amorphous La0.9Sc0.1O1.09N0.27/4H-SiC gate stack by dielectric-dependent PBE0 (remark: a learned potential made the glass) → calculated insulator gap 3.479 eV
amorphous AlO0.33N0.78/single-layer WS2 gate stack by dielectric-dependent PBE0 (remark: a learned potential made the glass; this method failed its lab check) → calculated insulator gap 4.364 eV
amorphous Sr0.6Be0.4O/GaN gate stack by dielectric-dependent PBE0 (remark: a learned potential made the glass) → calculated insulator gap 5.511 eV
amorphous Sc0.9La0.1O1.5/GaN gate stack by dielectric-dependent PBE0 (remark: a learned potential made the glass) → calculated insulator gap 5.880 eV
amorphous Ga0.8Mg0.2O1.02N0.25/4H-SiC gate stack by dielectric-dependent PBE0 (remark: a learned potential made the glass) → calculated insulator gap 3.982 eV
amorphous Be0.6Nb0.4O1.6/GaN gate stack by dielectric-dependent PBE0 (remark: a learned potential made the glass) → calculated insulator gap 5.888 eV
amorphous Nb0.7La0.3O2.2/4H-SiC gate stack by dielectric-dependent PBE0 (remark: a learned potential made the glass) → calculated insulator gap 5.403 eV
amorphous Mg0.8Ga0.2O1.1/Si gate stack by dielectric-dependent PBE0 (remark: a learned potential made the glass; this method failed its lab check) → calculated insulator gap 5.337 eV
amorphous Nb0.8Si0.2O2.4/Si gate stack by dielectric-dependent PBE0 (remark: a learned potential made the glass; this method failed its lab check) → calculated insulator gap 5.695 eV
amorphous B0.9Be0.1O1.45/GaN gate stack by dielectric-dependent PBE0 (remark: a learned potential made the glass) → calculated insulator gap 10.017 eV
amorphous Ti0.7Hf0.3O1.45N0.36/InGaSb2 gate stack by dielectric-dependent PBE0 (remark: a learned potential made the glass; this method failed its lab check) → calculated insulator gap 3.723 eV
amorphous Ga0.8Sc0.2O1.5/4H-SiC gate stack by dielectric-dependent PBE0 (remark: a learned potential made the glass) → calculated insulator gap 5.148 eV
amorphous Sn0.8La0.2O1.9/4H-SiC gate stack by dielectric-dependent PBE0 (remark: a learned potential made the glass) → calculated insulator gap 3.601 eV
amorphous Hf0.7B0.3O1.85/GaN gate stack by dielectric-dependent PBE0 (remark: a learned potential made the glass) → calculated insulator gap 6.813 eV
amorphous Si0.9La0.1O1.19N0.51 on 4H-SiC by dielectric-dependent PBE0 (remark: a learned potential made the glass) → calculated insulator gap 6.536 eV
amorphous Ti0.5Y0.5O1.27N0.32 on 4H-SiC by dielectric-dependent PBE0 (remark: a learned potential made the glass) → calculated insulator gap 4.246 eV
amorphous Sr0.8Mg0.2O/4H-SiC gate stack by dielectric-dependent PBE0 (remark: a learned potential made the glass) → calculated insulator gap 4.582 eV
amorphous Hf0.9Ti0.1O2/SiGe gate stack by dielectric-dependent PBE0 (remark: a learned potential made the glass; this method failed its lab check) → calculated insulator gap 5.824 eV
amorphous Zr0.7Mg0.3O1.7/GaN gate stack by dielectric-dependent PBE0 (remark: a learned potential made the glass) → calculated insulator gap 5.718 eV
amorphous Ti0.8Ho0.2O1.9 on Si by dielectric-dependent PBE0 (remark: a learned potential made the glass; this method failed its lab check; 4f levels left out) → calculated insulator gap 4.789 eV
amorphous GaLuO3 on 4H-SiC by dielectric-dependent PBE0 (remark: a learned potential made the glass) → calculated insulator gap 5.224 eV
amorphous Zn0.6Hf0.4O1.4/GaN gate stack by dielectric-dependent PBE0 (remark: a learned potential made the glass) → calculated insulator gap 4.614 eV
amorphous Ta0.6La0.4O2.1/GaN gate stack by dielectric-dependent PBE0 (remark: a learned potential made the glass) → calculated insulator gap 5.866 eV
amorphous La0.8Al0.2O1.29N0.14/4H-SiC gate stack by dielectric-dependent PBE0 (remark: a learned potential made the glass) → calculated insulator gap 4.171 eV
amorphous Hf0.6Nb0.4O2.2/SiGe3 gate stack by dielectric-dependent PBE0 (remark: a learned potential made the glass; this method failed its lab check) → calculated insulator gap 5.513 eV
amorphous Zr0.6Si0.4O1.22N0.52/4H-SiC gate stack by dielectric-dependent PBE0 (remark: a learned potential made the glass) → calculated insulator gap 4.945 eV
amorphous Mg0.9Ge0.1O0.67N0.29/4H-SiC gate stack by dielectric-dependent PBE0 (remark: a learned potential made the glass) → calculated insulator gap 3.730 eV
amorphous Hf0.8Nb0.2O2.1/4H-SiC gate stack by dielectric-dependent PBE0 (remark: a learned potential made the glass) → calculated insulator gap 5.549 eV
amorphous Hf0.8Y0.2O1.16N0.5/single-layer WSe2 gate stack by dielectric-dependent PBE0 (remark: a learned potential made the glass; this method failed its lab check) → calculated insulator gap 4.271 eV
amorphous ScYO3/GaN gate stack by dielectric-dependent PBE0 (remark: a learned potential made the glass) → calculated insulator gap 5.881 eV
amorphous Si0.7Sc0.3O1.85 on 4H-SiC by dielectric-dependent PBE0 (remark: a learned potential made the glass) → calculated insulator gap 8.255 eV
amorphous Si0.9Be0.1O1.9 on 4H-SiC by dielectric-dependent PBE0 (remark: a learned potential made the glass) → calculated insulator gap 9.512 eV